DFT results

## InAlO3 (P63/mmc), at 3 GPa
DFT (PBEsol) results
remark: without LO-TO splitting
top zone-centre optical mode: 776 cm^-1

## LaMnAsO6 (P312), on the lattice of LaMnSbO6
r2SCAN meta-GGA results
remark: without LO-TO splitting
top zone-centre optical mode: 679 cm^-1

## NbCaBa2O6 (No. 12)
MACE-MPA-0 (machine-learned potential) results
remark: without LO-TO splitting
top zone-centre optical mode: 681 cm^-1

## GaB4P4Sb (Imm2)
PET-OMAD-S (machine-learned potential) results
remark: without LO-TO splitting
top zone-centre optical mode: 728 cm^-1

## Al4Ir6VTa (No. 139), +2.4% axial strain in the [001] direction
HSE06 hybrid DFT results
remark: without LO-TO splitting
top zone-centre optical mode: 397 cm^-1

## NaYIn2I6 (R3)
r2SCAN meta-GGA results
remark: without LO-TO splitting
top zone-centre optical mode: 156 cm^-1

## TiV2C2 (Immm)
HSE06 hybrid DFT results
remark: without LO-TO splitting
top zone-centre optical mode: 714 cm^-1

## SnPd2Au (No. 123)
DFT (PBEsol) results
remark: without LO-TO splitting
top zone-centre optical mode: 178 cm^-1

## LiCsTeCl6 (No. 149), at 8 GPa
DFT (PBEsol) results
remark: without LO-TO splitting
top zone-centre optical mode: 399 cm^-1

## Al4AgMg (No. 12), (001) biaxial strain, ε∥ = +2.4%, ε⊥ = 0
DFT (PBEsol) results
remark: without LO-TO splitting
top zone-centre optical mode: 288 cm^-1

## In5AlAs3Bi3 (No. 156), -1% axial strain in the [11-20] direction
DFT (PBEsol) results
remark: without LO-TO splitting
top zone-centre optical mode: 334 cm^-1

## hexagonal GST-147, +1.5% axial strain in the [11-20] direction
DFT-LDA results
remark: without LO-TO splitting
top zone-centre optical mode: 170 cm^-1